Calculated properties

Compound & Symmetry & System & Functional & Result & expt. \\
\hline
Ta$_3$Si$_2$ & No. 127 & - & r²SCAN & crystal density 12.76 g/cm^3; energy above the convex hull of competing phases 44 meV atom⁻¹; atomisation energy per atom 7.21 eV per atom; DOS at E$_F$ 0.57 per eV per atom & - \\
VScO$_3$ & No. 73 & - & r²SCAN & crystal density 4.31 g/cm^3; energy above the convex hull of competing phases 25 meV atom⁻¹; atomisation energy per atom 6.66 eV per atom & - \\
NiCoTi$_2$ & No. 123 & - & PBEsol & crystal density 6.87 g/cm^3; energy above the convex hull of competing phases 31 meV atom⁻¹; DOS at E$_F$ 1.21 per eV per atom & - \\
MnFe14Ga & Cmmm & - & r²SCAN & crystal density 7.85 g/cm^3; energy above the convex hull of competing phases 37 meV atom⁻¹; atomisation energy per atom 4.46 eV per atom; DOS at E$_F$ 0.71 per eV per atom & - \\
ScCa$_2$O$_3$ & No. 71 & - & r2SCAN+rVV10 & crystal density 3.83 g/cm^3; energy above the convex hull of competing phases 83 meV atom⁻¹; atomisation energy per atom 6.07 eV per atom; DOS at E$_F$ 0.27 per eV per atom & - \\
Sc$_3$Te & No. 63 & - & PBEsol & crystal density 4.78 g/cm^3; energy above the convex hull of competing phases 10 meV atom⁻¹; DOS at E$_F$ 1.12 per eV per atom & - \\
RhNiSc & No. 74 & - & r²SCAN & crystal density 7.74 g/cm^3; energy above the convex hull of competing phases 72 meV atom⁻¹; atomisation energy per atom 5.35 eV per atom; DOS at E$_F$ 0.98 per eV per atom & - \\
W$_3$B & No. 63 & - & r²SCAN & crystal density 17.62 g/cm^3; energy above the convex hull of competing phases 77 meV atom⁻¹; atomisation energy per atom 7.65 eV per atom; DOS at E$_F$ 0.49 per eV per atom & - \\
beryllium arsenide (Be$_3$As$_2$) & No. 142 & spin polarisation off & r2SCAN+rVV10 & crystal density 3.98 g/cm^3; atomisation energy per atom 3.73 eV per atom & - \\
spinel cadmium aluminum sulfide & - & - & r²SCAN & crystal density 3.58 g/cm^3; energy above the convex hull of competing phases 23 meV atom⁻¹; atomisation energy per atom 4.01 eV per atom & density 3.65 g/cm³ (spinel, metastable high-pressure phase, X-ray density) \\
1H-AlCaSi & - & - & r²SCAN & crystal density 2.36 g/cm^3; energy above the convex hull of competing phases -3 meV atom⁻¹; atomisation energy per atom 3.89 eV per atom; DOS at E$_F$ 0.32 per eV per atom & - \\
monoclinic tantalum(IV) telluride & No. 12 & spin polarisation off & r2SCAN+rVV10 & crystal density 9.04 g/cm^3; atomisation energy per atom 4.88 eV per atom; DOS at E$_F$ 0.342 per eV per atom & TaTe2 (monoclinic, C2/m): density 9.16 g/cm³ \\